Experiment gives NaNiO2 (monoclinic low-temperature form, C2/m) a density of 4.72 g/cm³. When triclinic NaNiO$_{2}$ (sodium nickel oxide) (P$\bar{1}$) is calculated with PBEsol, the crystal density is 4.820 g/cc, the average nearest-neighbor distance is 2.000 Å, the unit-cell edge length a is 2.834 Å, the b is 3.027 Å, the c is 5.400 Å and the mean bond length between the Ni site and its 4 nearest neighbours is 1.896 Å.

When trigonal MoW$_{2}$S$_{4}$Se$_{2}$ (P3m1) is calculated with GFN1-xTB (tight binding), the hole conductivity effective mass (directional harmonic mean) is 0.734 m_0.

We ran PET-OMat-S (machine-learned potential) on rhombohedral GeBiSbSe$_{4}$ (R3m) (remark: doubtful: it relaxed to a cell whose proportions differ from the given one's by over 8%) and found that its lowest q = 0 optical phonon frequency ν$_{opt}$ (minus sign if imaginary) is 24.09 cm^-1.

We ran PBEsol on tetragonal Zr$_{2}$FeKO$_{6}$ (P4/mmm) and found that its formation energy from the elements is -2.23 eV per atom.

Experimentally, InAs (F-43m) has a Poisson's ratio of 0.3, a longitudinal speed of sound of 4.35 km/s and a transverse speed of sound of 2.35 km/s. Experimentally, InAs (sphalerite, F-43m) has a Debye temperature of 249 K. We ran WC on rocksalt indium arsenide and found that its elastic stiffness c44 is 17.64 GPa, its Hill-averaged Poisson ratio is 0.321, its isotropic aggregate V$_{P}$ is 4.002 km s⁻¹, its transverse wave speed c$_{T}$ in a polycrystalline solid is 2.055 km s⁻¹ and its elastic Debye temperature θ$_{D}$ is 242.1 K.

We ran PBEsol on hexagonal AgCu$_{3}$NiCo$_{3}$ (P$\bar{6}$m2) and found that its volume is 11.6 Å³/atom.

In the lab, unstrained MgO (rock-salt, Fm-3m) shows a bulk modulus of 167 GPa (extrapolated to the athermal limit). When cubic MgO (magnesium oxide) (F$\bar{4}$3m) (on the lattice of ZnO) is calculated with LDA, the compression modulus is 139 GPa.

We ran LDA on Ni3Ag3Sn2 (P-4m2) (-2% biaxial strain in the (110) plane) and found that its volume is 14.7 Å³/atom.